Calculated properties

Task: estimate the HSE result for Si_{Hf}–N_{O} in ordered Hf₀.₅Zr₀.₅O₂ (#7) (polar orthorhombic phase, Hf and Zr in alternate (001) planes, charge 0, spin 1/2, on the O site with 2 Hf and 1 Zr at a mean 2.11 Å, about C1 symmetry, nucleus: N with 1 Si at 1.83 Å, 1 Hf at 2.25 Å and 1 Zr at 2.32 Å, part of the defect and with the most spin) (remark: this charge is never the stable one).
Answer: principal component of A(¹⁴N) with the smallest absolute value -12.5 MHz, ¹⁴N HFC principal value Aii (second largest in magnitude) -13.1 MHz, ¹⁴N hyperfine A-tensor eigenvalue with the largest absolute value 103 MHz and core-polarization contribution to the ¹⁴N isotropic hyperfine coupling constant -39.4 MHz